{"formula": "Ba2ScPaO6", "sg": "Fm-3m", "xc": "r²SCAN", "volumetric mass density [g/cc]": 6.85, "energy relative to competing phases [meV per atom]": 5, "cohesive energy per atom [eV per atom]": 6.78}
{"formula": "Ba2GaNbO6", "sg": "Fm-3m", "xc": "r²SCAN", "modulus of elasticity in shear [GPa]": 92, "Young's modulus E [GPa]": 234}